{"compound": "BAs (space group F-43m) doped with 5.7×10²⁰ cm⁻³ Si occupying 1.56% of the As sublattice", "system": "periodic array of neutral dopants, at the undoped r2SCAN lattice, site symmetry -43m", "method": "DFT (r2SCAN)", "remark": "not checked against measurements", "average distance from Si to its nearest neighbors [Å]": 2.034, "off-centre displacement of silicon [Å]": 0.00, "average first-nearest-neighbor (1NN) distance at the host site prior to substitution [Å]": 2.072}
{"compound": "Mo(PhEt)2 adsorbed on Mo(321) precovered with 7.8 H per nm²", "system": "1.67 nm² cell, PhEt: ethylbenzene", "method": "rev-vdW-DF2", "remark": "an adsorbate's ring lies on the surface, and has nearly left its metal", "shortest adsorbate-surface Mo-Mo bond length [Å]": 2.59, "d_min(C–Mo), adsorbate C to surface Mo [Å]": 2.20, "max. C-C bond length (adsorbate) [Å]": 1.54, "maximum Mo–C bond distance in the adsorbate [Å]": 2.65}
{"compound": "S-for-anion substituted P42/nmc Hf0.5Zr0.5O2, 6.25% of the anion sites", "system": "stress-free, one quasi-random Hf16Zr16O60S4 cell", "method": "DFT-PBEsol", "remark": "the same calculation in r2SCAN+rVV10 missed its lab check; the tetragonal cell is distorted, and is tetragonal only on average", "energy relative to the polar orthorhombic Pca2_1 phase [meV per formula unit]": 48.4}
{"compound": "4H-SiC", "space_group": "No. 186", "system": "C on the Si site paired with substitutional Ti on the Si site, 4H polytype, charge -1, spin 1/2, on the quasi-cubic site of Si and the quasi-cubic site of Si, about C1 symmetry, nucleus: Si with 4 C at 1.83 to 1.90 Å, 3.16 Å from the atom with the most spin", "method": "r²SCAN on HSE06 geometries", "Voronoi spin population of the atom [electrons]": 0.015}
{"compound": "EtSH adsorbed on TiN(111), with a full layer of F in the places of the next N", "system": "coverage 1.08 per nm², intact", "method": "r²SCAN+rVV10", "remark": "an idealized termination", "Bader charge on the adsorbate (net, positive for electron loss) [e]": 0.02, "change in work function on adsorption (ΔΦ) [eV]": 0.19}
{"compound": "NbB2", "space_group": "No. 191", "system": "Zn diffusing by the vacancy mechanism, on Nb's site, paired with a vacancy of Nb", "method": "DFT (r2SCAN)", "remark": "not checked against measurements; the ideal crystal is unstable in this method", "solute–vacancy binding enthalpy at 0 K (positive when the pair is bound) [eV]": 0.08}
{"compound": "amorphous Ga-Zn oxide (Ga:Zn = 1:5)", "system": "O atom (neighbours Ga at 1.80 Å (which has 3 O), Ga at 1.86 Å (4 O), Zn at 1.99 Å (4 O); 2.76 Å from the defect) at an O vacancy (charge +2; the missing O was bonded to 2 Ga and 1 Zn; nearest metals Ga at 2.1 Å, Zn at 2.6 Å, Zn at 3.0 Å, Ga at 3.3 Å and Zn at 3.4 Å), 1 eV broadening, energy scale calibrated to ZnO's measured peak", "method": "LAK with a full core hole on r²SCAN geometries", "remark": "such values missed their lab check; a learned potential made the glass", "E_onset (O K-edge, σ = 0.25 Mb) [eV]": 531.87, "intensity-weighted mean energy of the O K-edge absorption (528–548 eV) [eV]": 538.81, "energy position of peak 1 of 3 in the O K-edge X-ray absorption near-edge structure [eV]": 533.0, "hν at the 2nd of 3 O K-edge absorption maxima [eV]": 538.5, "O K-edge XANES peak position (peak 3 of 3) [eV]": 542.0}
{"compound": "amorphous ternary oxide containing indium and zinc in a mole ratio of 5 to 1", "system": "O atom (bonded to 3 In and 1 Zn at 2.07 to 2.21 Å), defect-free, quenched sample 6", "method": "LAK on r²SCAN geometries", "remark": "such values missed their lab check; a learned potential made the glass", "¹⁷O quadrupole coupling C_Q (eQV_zz/h) [MHz]": 2.58}
{"compound": "bare Ru(0001) surface", "system": "band of the C-H stretch of CH bonded to two C and Ru (the higher in wavenumber of 2 such; 5 modes per cell) at the reacting site after the step RuCp2 → Ru(C5H5)* + C5H5*, 1.0 nm² cell", "method": "r²SCAN+rVV10", "remark": "such values missed their lab check in r2SCAN+rVV10; the product may have lower forms", "min. harmonic freq. in the band [1/cm]": 3213, "harmonic vibrational frequency of the band's highest mode [1/cm]": 3240}
{"compound": "one Ta atom on suspended single-layer 1H-MoSe2 with a vacancy cluster of one Mo plus three nearest-neighbour Se atoms, cut from the top face", "system": "where it lands from above", "method": "r²SCAN+rVV10", "Bader charge of Ta [e]": 1.27, "Hirshfeld spin population of Ta, N↑ − N↓ [μ_B]": 0.17, "total magnetization [μ_B]": 1, "closest Ta–Se distance [Å]": 2.52, "closest Ta–Mo distance [Å]": 2.72}
{"compound": "H-covered Si(110) with one adatom bound to each topmost Si", "system": "etch step (*Si)(*SiH)2Si(OCH3) + HF(g) → (*Si)(*SiH)SiF(OCH3) + *SiH2 (HF breaking the Si-Si chain bond), 1.25 nm² cell", "method": "RPBE//r²SCAN+rVV10", "remark": "not checked against measurements", "energy of adsorption before reaction (negative = favourable) [eV]": -0.04, "product energy minus the sum of the isolated reactant energies [eV]": 0.44}
{"compound": "Al,Cl-codoped polar orthorhombic ZrO2 (Pca2₁) with Al on 3.12% of cation sites and Cl on 1.56% of anion sites", "system": "stress-free, one quasi-random Zr31AlO63Cl cell, single domain, axis 1 the long one and 3 along the polarization as counted from fluorite", "method": "hybrid DFT (HSE06)", "remark": "not checked against measurements", "stress-form piezoelectric constant (e33) [C/m2]": -1.64, "stress-form piezoelectric constant (e31) [C/m2]": -2.50, "stress-form piezoelectric constant (e32) [C/m2]": -2.00, "stress-form piezoelectric constant (e15) [C/m2]": -0.44, "stress-form piezoelectric constant (e24) [C/m2]": 0.55}
{"compound": "interstitial Zn atom in the vicinity of the a-Al2O3/a-InGaZn4O7 interface", "system": "5.5 Å into the amorphous Al2O3 from interface 1, bonded to 4 O at charge +2", "method": "DFT (r2SCAN)", "remark": "one site in one model; shallow levels aren't counted; includes a wider rearrangement of the stack; the defect moves or rebonds away from this site", "stable charge state q for any E_F in the a-InGaZn4O7 gap [e]": 2}
{"compound": "monoclinic Ga2O3", "system": "substitutional Se on the O site, on the O site with 3 Ga neighbours at a mean 1.91 Å, net spin 1 μB at charge +1 and 0 μB at charge 0", "method": "DD-r²SCAN", "remark": "one charge is never the lowest (negative U); such values missed their lab check", "E_em^vert (e⁻ capture, initial q = +1) [eV]": 2.34, "vertical electron photoionization energy of the defect in charge state 0 [eV]": 4.45}
{"compound": "bare Ag(111)", "system": "ordered monolayer of the alcohol C10H5F17O (R-OH → RO* + ½ H2, R = 1H,1H,2H,2H-perfluorodecyl), 2.78 molecules per nm², 1 per cell", "method": "rev-vdW-DF2", "remark": "this kind of calculation missed its lab check; such tilts were far too large", "θ_tilt of the chains (vs surface normal) [degrees]": 49}
{"compound": "CuAl2", "space_group": "No. 140", "system": "free-standing 0.8 nm thick (100) film, 8 atomic layers, both faces Al-terminated and cut 1.09 Å above the next Al layer, with 3.5 O atoms/nm² adsorbed in an ordered layer on the top face, 300 K, current along [010]", "method": "PBEsol on rescaled r²SCAN geometries", "remark": "not checked against measurements; partly reconstructed from the ideal cut", "G_ball/W [G₀/nm]": 5.62, "ballistic conductance per unit area [×10¹⁵ S/m²]": 0.543, "ballistic G/A as a fraction of the bulk value": 0.569, "bulk-normalized conductivity (CRTA, same τ as bulk)": 0.449, "ballistic conductance relative to the clean film along the same crystal direction": 0.714}
{"compound": "Ti3SiC2", "space_group": "No. 194", "system": "substitutional Sc on the Si site", "method": "DFT (r2SCAN)", "remark": "not checked against measurements", "heat of solution of scandium (references: bulk Sc and bulk Si) [eV]": 1.42}
{"compound": "the fourth intermediate in the aqueous cleavage of the Si-N bond of Si(NH2)2(OH)-N(SiH3)2 (a cluster model of silicon nitride) by HF with H3PO4", "system": "3 further explicit waters, etchant at 1 mol/L, its parts already together, associative path; at this point: adduct", "method": "B3LYP-D4/C-PCM", "Si–N(leaving group) distance [Å]": 1.738, "length of the new Si-F bond [Å]": 1.640, "angle θ between the newly formed bond and the bond to the leaving group (LG) [degrees]": 115}
{"compound": "wurtzite AlN", "space_group": "No. 186", "system": "substitutional S on the N site paired with a N self-interstitial, charge 0, Cs symmetry, atom: the defect's S, with 1 N and 4 Al as neighbours", "method": "DFT (r2SCAN)", "maximum eigenvalue of the atom's 3×3 on-site Hessian block (all other atoms frozen) [eV/Å²]": 37.4, "intermediate principal value of the onsite force-constant tensor Φ_ii (all other atoms clamped) [eV/Å²]": 30.5, "self-force constant along the softest principal axis with the rest of the lattice frozen [eV/Å²]": 4.15}
{"compound": "copper substituted for rhodium at the coincidence interface of RhAl(110) and oxygen-terminated alpha-quartz SiO2(0001)", "system": "one solute atom per 1.25 nm², matched at 10:6 surface cells, rotated by 0°, SiO2 strained by 0.9% and -1.1%", "method": "DFT (r2SCAN)", "remark": "not checked against measurements; an idealized interface, with no sites tried inside the SiO2; the partner has distorted", "E_seg,min (from a substitutional site in bulk RhAl, negative if bound) [eV]": -2.85}
{"compound": "CH3CCH adsorbed on the Al-terminated Ni2Al3(10-11) surface", "method": "optB88-vdW//rev-vdW-DF2", "remark": "the same calculation in rev-vdW-DF2 missed its lab check on binding energies", "G_ads (harmonic), 10 Pa, 200 °C [eV]": -1.40, "G_ads (harmonic), 10 Pa, 300 °C [eV]": -1.13, "G_ads (harmonic), 10 Pa, 400 °C [eV]": -0.86}
{"compound": "NbF5* → NbF4* + F* step on Si-terminated NbSi2(10-12) at a CH3 precoverage of 6.5 nm⁻²", "system": "1.53 nm² cell", "method": "rev-vdW-DF2", "remark": "this method missed its lab check on clean surfaces' barriers; the surface itself rearranges; an adsorbed state may be short-lived; the layer rearranges into a higher form than its reference, and a lower one may exist; may include a further rebuilding of the surface; only an estimate, as no saddle converged", "reaction barrier measured from the adsorbed reactant [eV]": 1.06}
{"compound": "diamond(100)-(2×1), with one H on each dimer atom, after replacing 11.9 H per nm² by Cl", "system": "reaction H(surface) + 1/2 Cl2(g) → Cl(surface) + 1/2 H2(g), 1.01 nm² cell", "method": "RPBE//r²SCAN+rVV10", "remark": "r2SCAN+rVV10 missed its lab check on metals", "average reaction energy from zero to this coverage [eV]": 1.06}
{"compound": "OH-terminated amorphous Al2O3 (7.2 OH nm⁻²)", "system": "O atom (bonded to C and Ti, and to Al of the surface; O-C 1.44 Å, O-Ti 1.99 Å, O-surface Al 1.89 Å) of intact adsorbed Ti(OiPr)4, coverage 0.45 per nm²", "method": "r²SCAN ΔSCF on r²SCAN+rVV10 geometries", "remark": "not checked against measurements; one small patch, and a learned potential made the glass; the surface is metastable, as it has a lower form; a bond of the surface opens", "ΔE_B O 1s vs. gas-phase Ti(OiPr)4 O bonded to C and Ti [eV]": 0.47, "initial-state part of the O 1s shift (relative to O bonded to C and Ti in gaseous Ti(OiPr)4) [eV]": 0.97, "final-state (screening) part of the O 1s shift (relative to O bonded to C and Ti in gaseous Ti(OiPr)4) [eV]": -0.50}